r2SCAN+SOC run on tetragonal HfPd₆Cd (P4/mmm) finished: density of states within about 0.2 eV of the Fermi energy = 0.651 states/eV per atom
optB88-vdW run on PdPtNiSi3 (R3m) finished: density of states within about 0.2 eV of the Fermi energy = 0.364 states/eV per atom
DFT (LDA) run on tetragonal Al₄NSb₃ (I4̄2m), +3% axial strain in the [110] direction finished: density of states within about 0.2 eV of the Fermi energy = 0.090 states/eV per atom
r2SCAN+rVV10 run on rhombohedral YNiCuZn (R3m) finished: density of states within about 0.2 eV of the Fermi energy = 0.539 states/eV per atom, Fermi velocity averaged over the Fermi surface = 5.507 10⁵ m/s, polarization-averaged intraband plasma energy = 5.650 eV, ħω_p,ab = 6.325 eV, Drude plasma frequency for light polarized along c = 3.969 eV, ρ × λ (directional average) = 9.903 10⁻¹⁶ Ω m²
MVS run on L12 FePt₃ (Pm3̄m), +1.6% (001) biaxial strain, out-of-plane dimension fixed (remark: not the ground state) finished: density of states within about 0.2 eV of the Fermi energy = 0.596 states/eV per atom, Fermi velocity averaged over the Fermi surface = 4.489 10⁵ m/s, spin polarisation of the electronic states near the Fermi level = -53.95 %, largest local magnetic moment (spin contribution) = 3.547 μ_B [experimental value: unstrained FePt3 (Cu3Au type, Pm-3m): ordered moment = 3.3 μB (for Fe, atomically ordered, neutron diffraction)]
DFT (LDA) run on tetragonal Hf₅Cd (P4/mmm), +2% axial strain in the [100] direction finished: density of states within about 0.2 eV of the Fermi energy = 1.229 states/eV per atom
DFT-PBEsol run on Hf6N2O (P-31m), at 7.5 GPa finished: density of states within about 0.2 eV of the Fermi energy = 0.657 states/eV per atom
DFT-r2SCAN run on cubic Hf₄CN₃ (Pm3̄m) finished: density of states within about 0.2 eV of the Fermi energy = 0.262 states/eV per atom
DFT-HSE06 run on monoclinic CrAs₂ (C2/m), +1.5% axial strain in the [001] direction finished: density of states within about 0.2 eV of the Fermi energy = 0.111 states/eV per atom, strain energy = 2.651 meV per atom, σ (uniaxial, tension positive) = 3.972 GPa
optB88-vdW run on LaPdAg2 (R3m) finished: density of states within about 0.2 eV of the Fermi energy = 0.476 states/eV per atom, Fermi velocity averaged over the Fermi surface = 5.328 10⁵ m/s
LDA+SOC run on monoclinic Co₂Pt₂Al (C2/m) finished: density of states within about 0.2 eV of the Fermi energy = 1.012 states/eV per atom, largest local magnetic moment (spin contribution) = 1.331 μ_B, magnitude of the largest atomic orbital magnetic moment = 0.050 μ_B
DFT (LDA) run on trigonal BaLa (P3̄m1) finished: density of states within about 0.2 eV of the Fermi energy = 1.751 states/eV per atom
DFT-HSE06 run on tetragonal La₄In₂O (I4/mmm) finished: density of states within about 0.2 eV of the Fermi energy = 0.404 states/eV per atom, isotropic shear modulus μ (Hill approximation) = 29.14 GPa, polycrystalline Young's modulus (Hill) = 74.60 GPa, elastic stiffness coefficient c11 = 111.8 GPa, elastic stiffness coefficient c12 = 39.15 GPa, elastic stiffness coefficient c13 = 33.39 GPa
DFT-HSE06 run on Mg4LaZn (P4/mmm) (remark: doubtful) finished: density of states within about 0.2 eV of the Fermi energy = 0.424 states/eV per atom
TM run on trigonal ZrTaSnS₆ (P3m1) finished: density of states within about 0.2 eV of the Fermi energy = 0.288 states/eV per atom
DFT (LDA) run on monoclinic CrCuTe₄ (P2/m) finished: density of states within about 0.2 eV of the Fermi energy = 0.419 states/eV per atom, spin polarisation of the electronic states near the Fermi level = -26.99 %, largest local magnetic moment (spin contribution) = 2.693 μ_B
DFT-HSE06 run on VRuCoSi3 (R3m), at 12 GPa finished: density of states within about 0.2 eV of the Fermi energy = 0.377 states/eV per atom
DFT-HSE06 run on orthorhombic PtAu₂ (Cmcm) finished: density of states within about 0.2 eV of the Fermi energy = 0.242 states/eV per atom
DFT (LDA) run on orthorhombic Ir₂PdLi₃ (Cmmm) finished: density of states within about 0.2 eV of the Fermi energy = 0.808 states/eV per atom
DFT (LDA) run on tetragonal HfPtPd₂ (P4/mmm) finished: density of states within about 0.2 eV of the Fermi energy = 0.183 states/eV per atom, Fermi velocity averaged over the Fermi surface = 3.471 10⁵ m/s
WC run on RhSn2 (Fm-3m) finished: density of states within about 0.2 eV of the Fermi energy = 0.396 states/eV per atom, Fermi velocity averaged over the Fermi surface = 8.291 10⁵ m/s
TM run on trigonal NbTi₂SiC₄ (P3m1) finished: density of states within about 0.2 eV of the Fermi energy = 0.459 states/eV per atom
rVV10 run on orthorhombic Hf₂WTiSi₄ (Pmm2) finished: density of states within about 0.2 eV of the Fermi energy = 0.605 states/eV per atom
DFT-PBEsol run on La2CdAl7 (P4mm) (remark: doubtful: the average over energy may be far from the value at the Fermi level itself, and can even change the other way) finished: density of states within about 0.2 eV of the Fermi energy = 0.475 states/eV per atom
DFT-HSE06 run on tetragonal Co₂HfSi₂ (I4/mmm), -3% equibiaxial strain in (100) finished: density of states within about 0.2 eV of the Fermi energy = 0.283 states/eV per atom, strain energy = 30.76 meV per atom, mean biaxial stress (tension positive) = -13.61 GPa
SOGGA run on monoclinic Ge₃PbC₄ (Pm) finished: density of states within about 0.2 eV of the Fermi energy = 0.217 states/eV per atom
DFT-PBEsol run on tetragonal MoNiGa (I4mm) finished: density of states within about 0.2 eV of the Fermi energy = 0.671 states/eV per atom, Fermi velocity averaged over the Fermi surface = 3.684 10⁵ m/s, isotropic shear modulus μ (Hill approximation) = 76.21 GPa, polycrystalline Young's modulus (Hill) = 203.9 GPa, elastic stiffness coefficient c11 = 301.6 GPa, elastic stiffness coefficient c12 = 153.2 GPa
HISS+SOC run on cubic SrCaPtCu (F4̄3m), with the lattice vectors of SrCaPtAu finished: density of states within about 0.2 eV of the Fermi energy = 0.417 states/eV per atom, Fermi velocity averaged over the Fermi surface = 6.773 10⁵ m/s
DFT-PBEsol run on Ti3WZn2 (P4/mmm), on the lattice of Ti3WAl2 finished: density of states within about 0.2 eV of the Fermi energy = 0.809 states/eV per atom, polarization-averaged intraband plasma energy = 3.445 eV, ħω_p,ab = 3.924 eV, Drude plasma frequency for light polarized along c = 2.191 eV, ρ × λ (directional average) = 13.29 10⁻¹⁶ Ω m², ρλ perpendicular to the c-axis = 10.46 10⁻¹⁶ Ω m²
HSE03 run on Ta4Nb (R-3m) finished: density of states within about 0.2 eV of the Fermi energy = 1.166 states/eV per atom
DFT-HSE06 run on tetragonal YAuInGa₄ (P4/mmm) (remark: doubtful: differences from other cells or methods may come from unequal k-meshes, smearings or other settings) finished: density of states within about 0.2 eV of the Fermi energy = 0.320 states/eV per atom
DFT-r2SCAN run on tetragonal BaCaGa (I4mm) finished: density of states within about 0.2 eV of the Fermi energy = 0.740 states/eV per atom, Fermi velocity averaged over the Fermi surface = 4.095 10⁵ m/s, polarization-averaged intraband plasma energy = 3.472 eV, ħω_p,ab = 3.749 eV, Drude plasma frequency for light polarized along c = 2.836 eV, ρ × λ (directional average) = 20.59 10⁻¹⁶ Ω m²